Simulation summary

[BEEF-vdW] Au₃Cu₄InSn₈ in P3m1: average DOS within approximately ±0.4 eV of the Fermi level = 0.405 states/eV per atom
[r2SCAN-L] Au₃Ag₂Bi₃ in P6₃/mcm: average DOS within approximately ±0.4 eV of the Fermi level = 0.384 states/eV per atom
[PBEsol] AgPb2ClBr4 in C2/m: calculated largest gap near EF = 1.848 eV, calculated E_gap (HOMO-LUMO) = 1.848 eV
[HSE06] Ba₃Zn₂P₄ in C2/m, point defect In_Zn, substituted fraction x = 1/8 (remark: doubtful: it includes the strain energy of another functional's geometry): substitution energy E_sub = 0.61 eV
[LDA] AgGa₆Sn in P4/mmm, point defect Au_Ag, substituted fraction x = 1/4 (remark: doubtful: it includes the strain energy of another functional's geometry): substitution energy E_sub = -0.38 eV
[r2SCAN] PtSe₂, point defect Cl_Se in a sheet, 12.5% Cl substitution (remark: doubtful): work function Φ = 4.81 eV
[PBEsol] LiHfPtAl in F-43m, point defect V_Pt⁰, 32-atom supercell, elemental reference states: defect formation energy = 5.32 eV
[WC] BeCd₂HgTe₄ in I-42m (remark: doubtful: it includes the strain energy of another functional's geometry): formation energy = -0.29 eV atom⁻¹
[PBEsol] Mg5Ag4Zn in P4/mmm, neutral Mg vacancy (site 3 of 3), 40-atom cell: average DOS within approximately ±0.4 eV of the Fermi level = 0.287 states/eV per atom
[r2SCAN] 3R-AgInO₂, point defect Hg_In, substituted fraction x = 1/7: largest single-site spin moment (m_max) = 0.060 μB
[HSE06] RuTlF₆ in R-3: calculated largest gap near EF = 2.688 eV, calculated E_gap (HOMO-LUMO) = 2.688 eV, largest single-site spin moment (m_max) = 1.903 μB
[PBEsol] Co3Ag2Cu2 in I4mm, (100) surface, 5.3 Å film: surface energy σ = 1.71 J/m²
[LDA] Zr₂CuP in Amm2: average DOS within approximately ±0.4 eV of the Fermi level = 0.662 states/eV per atom
[r2SCAN] SrCu in Pnma, point defect Hf_Sr (7-fold site), substituted fraction x = 1/16: average DOS within approximately ±0.4 eV of the Fermi level = 0.595 states/eV per atom
[PBEsol+SOC] Fr₂Na₃Br₅ in C2/m, point defect Hᵢ⁰, 30-atom simulation cell: total spin magnetic moment of the cell = 0.995 μB, largest single-atom μ_orb (magnitude) = 0.002 μB
[r2SCAN+D3(BJ)] In2Ga2BAs5 in R3m, (11-20) surface, 8.0 Å film: valence band maximum below the vacuum level = 5.05 eV
[r2SCAN] BeO in P6₃/m, point defect Oᵢ⁰, 36-atom simulation cell: calculated largest gap near EF = 5.835 eV, calculated E_gap (HOMO-LUMO) = 5.835 eV; vs measured: undoped BeO (P63mc): band gap = 10.5 eV
[rev-vdW-DF2] Sc₂BiSbTe₆ in Pm: cell volume per atom = 31.5 Å³/atom
[HSE06] Ti3MnRh2 in P4/mmm, neutral Ti vacancy (8-fold site), 24-atom cell: average DOS within approximately ±0.4 eV of the Fermi level = 0.281 states/eV per atom
[PBEsol] TiPtAu in P4/nmm: calculated band gap Eg = 0.00 eV
[LDA+U] NpO₂ in Fm-3m, point defect Ta_Np, substituted fraction x = 1/8: total spin magnetic moment of the cell = 22 μB, largest single-site spin moment (m_max) = 3.606 μB
[rev-vdW-DF2] Sc₃VRu₄ in P4/mmm, point defect Ta_Sc (14-fold site), substituted fraction x = 1/12: average DOS within approximately ±0.4 eV of the Fermi level = 0.546 states/eV per atom
[LDA] SrTeO₄ (100) in Pbcn, 8.4 Å thick film (remark: doubtful: it includes the strain energy of another functional's geometry): surface energy σ = 0.98 J/m²
[revTPSS] In₂Ga₃PSb₄ in Cm, point defect V_Sb⁰ (next to 3 Ga and 1 In), 30-atom simulation cell (remark: doubtful: the moment doesn't fit the electron count, so bands are partly filled on this k-mesh): total spin magnetic moment of the cell = 0.512 μB, largest single-site spin moment (m_max) = 0.066 μB